First-principles data

With transition-state theory on rev-vdW-DF2//r²SCAN+rVV10, we obtain for the etch step (*O)2SiF2 + CH2F2(g) → (*O)SiF3 + *OCH2F (CH2F2 breaking the Si-O back bond) on α-quartz SiO₂(0001) with a geminal silanol density of 9.7 nm⁻² (1.44 nm² cell) (remark: r2SCAN+rVV10 missed its lab check on barriers; a lower path may exist) a log10 of the reaction rate per free site in s⁻¹ from the gas phase at 1 Torr and 25 °C of -44.7, a log10 of the reaction rate per free site in s⁻¹ from the gas phase at 1 Torr and 250 °C of -25.2, a log10 of the reaction rate per free site in s⁻¹ from the gas phase at 1 Torr and 600 °C of -14.6, a base-10 logarithm of the first-order rate constant in s⁻¹ for reaction of the adsorbed reactant at 25 °C of -39.1, a base-10 logarithm of the first-order rate constant in s⁻¹ for reaction of the adsorbed reactant at 250 °C of -17.8 and a base-10 logarithm of the first-order rate constant in s⁻¹ for reaction of the adsorbed reactant at 600 °C of -6.3.

Calculations on a C substitutional on O in B1 MgO (neutral, 2 unpaired electrons) with r²SCAN yield an on-site IFC of C (softest axis) of 14.0 eV/Å², an intermediate principal value of the onsite force-constant tensor Φii of the carbon atom of 14.0 eV/Å² and an on-site IFC of C (stiffest axis) of 16.4 eV/Å².

Calculations on the reaction O-H* + HfCl4 → O-HfCl3* + HCl at a full inhibitor layer of butanethiol (bound by BuSH + OH* → C4H9S* + H2O; 4.1 per nm²), less one molecule per cell, on OH-terminated a-MoO₃ (4.1 OH/nm²) as a model for molybdenum native oxide (1.46 nm² cell, gas at 10 Pa) with transition-state theory on optB88-vdW//r²SCAN+rVV10 (remark: not checked against measurements; from a constrained structure, not a true saddle; one patch of a glass that a learned potential made; the products lie above the transition state; the separated products may be too high; with estimated vibrations) yield a log10 of the site-normalized net reaction rate in s⁻¹ at 150 °C, with competing channels neglected of 3.9, a log10 of the site-normalized net reaction rate in s⁻¹ at 250 °C, with competing channels neglected of 4.1 and a log10 of the site-normalized net reaction rate in s⁻¹ at 350 °C, with competing channels neglected of 4.0.

Calculations on BNi₆Si₂ (P6̄2m) (r2SCAN structure) with GGA-PBEsol yield a ρ₀λ product along a (constant mean free path approximation) of 15.2 ×10⁻¹⁶ Ω m², a c-axis ρ₀λ figure of merit in the constant-mean-free-path approximation of 7.49 ×10⁻¹⁶ Ω m² and a constant-mean-free-path ρλ (harmonic mean over the three principal axes) of 11.3 ×10⁻¹⁶ Ω m².